DFT results

Na2CoO3 (space group Cmc21) by r²SCAN -> maximum local magnetic moment 2.80 μ_B, net magnetization 0.00 T, energy by which FM order is favored over the best competing order -308.4 meV per magnetic atom